Simulation summary

Within r2SCAN+SOC, CaMnO2 (P4/mmm) (1 + 1 superlattice) (remark: not the ground state) is found to have a largest spin moment on one atom of 4.550 μB and a largest orbital moment on one atom, in size of 0.000 μB.

Within HSE06, Cr2TiTe4 (C2/m) is found to have a largest spin moment on one atom of 3.556 μB.

Mn2CoAl (F-43m) was studied in TASK, where its largest spin moment on one atom equals 3.774 μB.

Within HSE06, BaSrCuO3 (Pmmm) (1 + 1 superlattice) (remark: doubtful) is found to have a largest spin moment on one atom of 0.192 μB.

Within SCAN, MgMnMo2O8 (P2) (1 + 1 superlattice) is found to have a largest spin moment on one atom of 4.352 μB.

Ce2CuAgO2S2 (P2_1/m) (2 + 2 superlattice) was studied in HSE06, where its largest spin moment on one atom equals 0.953 μB.

Within HSEsol, EuHCl (P4/nmm) is found to have a largest spin moment on one atom of 6.719 μB.

LaAmI6 (P-6) (1 + 1 superlattice) was studied in HSE06, where its largest spin moment on one atom equals 6.033 μB.

Ag2AlFeCl6I2 (P1) (1 + 1 superlattice) was studied in mTASK, where its largest spin moment on one atom equals 4.048 μB.

Within HSE06, Cr3Fe3N2 (P321) (1 + 1 superlattice) is found to have a largest spin moment on one atom of 2.952 μB.

Sr2VO3 (P-3m1) was studied in r2SCAN (remark: not the ground state), where its largest spin moment on one atom equals 2.410 μB.

Within HSE06, a two-dimensional (2D) nanosheet of CrSCl (two layers, parallel, Cl over Cr) is found to have a largest spin moment on one atom of 2.992 μB.

Within HSE06, DyVO4 (I4_1/amd) is found to have a largest spin moment on one atom of 4.944 μB. In experiments on it, the ordered moment is 9 μB (for Dy, 1.85 K).

ErVS4 (I41/amd) was studied in r2SCAN0, where its largest spin moment on one atom equals 2.952 μB.

Within HSE06, VGeO2 (R-3m) is found to have a largest spin moment on one atom of 1.828 μB.

Within r2SCAN-L, Na2ZnFeF6 (C2/m) (1 + 1 superlattice) is found to have a largest spin moment on one atom of 3.652 μB.